Simulation summary

methylated amorphous SiO2 (a model of SiOCH), with 2.8 Si-CH3 and 1.4 OH per nm², reaction imidazole → N2C3H3* + H* (by N-H scission, opening one of the surface's Si-O bonds), 1.45 nm² cell, gas at 10 Pa by transition-state theory on HSE06-D3(BJ)//r2SCAN+rVV10 (remark: r2SCAN+rVV10 missed its lab check on sticking probabilities; a lower path may exist; one patch of a glass that a learned potential made; the slab may have a lower form; with estimated vibrations) -> log10[k(250 °C)/s⁻¹] for the adsorbed precursor state reacting -12.5